{"compound": "electron-impact polar dissociation of PdBr gas to Br⁻ + Pd⁺", "method": "r2SCAN-D4//ωB97X-D3(BJ)", "remark": "not checked against measurements; includes a large, rough spin-orbit shift", "thermochemical threshold energy at 0 K [eV]": 7.80}
{"compound": "dissociative electron ionisation of isolated AlCl₂(NCO) (products: AlCl₂, NCO⁺, 2 e⁻)", "method": "r2SCAN-D4//ωB97X-D3(BJ)", "remark": "not checked against measurements", "thermochemical threshold energy at 0 K [eV]": 16.72}
{"compound": "gas-phase dissociative ionization e⁻ + NiF(dmamp) → NiF⁺ + dmamp + 2 e⁻", "system": "dmamp: 1-dimethylamino-2-methyl-2-propoxo", "method": "r2SCAN-D4//ωB97X-D3(BJ)", "remark": "not checked against measurements", "thermochemical threshold energy at 0 K [eV]": 13.83}
{"compound": "gas-phase DEA reaction SiHF₂I + e⁻ → SiHF₂ + I⁻", "method": "ωB97M-V//ωB97X-D3(BJ)", "remark": "not checked against measurements", "thermochemical threshold energy at 0 K [eV]": 0.41}
{"compound": "electron-impact fragmentation of BFI₂ gas into the cation BFI⁺ and the atomic anion I⁻", "method": "ωB97M-V//ωB97X-D3(BJ)", "remark": "not checked against measurements", "thermochemical threshold energy at 0 K [eV]": 7.78}
{"compound": "gas-phase dissociative electron attachment e⁻ + Co(NMe2)2 → Co(NMe2)⁻ + NMe2", "method": "PBE0-D3(BJ)//ωB97X-D3(BJ)", "remark": "not checked against measurements", "thermochemical threshold energy at 0 K [eV]": 2.01}
{"compound": "gas-phase dissociative electron attachment e⁻ + Al(OiPr) → Al⁻ + OiPr", "method": "PBE0-D3(BJ)//ωB97X-D3(BJ)", "remark": "not checked against measurements", "thermochemical threshold energy at 0 K [eV]": 4.37}
{"compound": "gas-phase dissociative ionization e⁻ + EtNH2 → CH3CHNH2 + H⁺ + 2 e⁻", "system": "parent molecule: ethylamine", "method": "PBE0-D3(BJ)//ωB97X-D3(BJ)", "thermochemical threshold energy at 0 K [eV]": 17.32}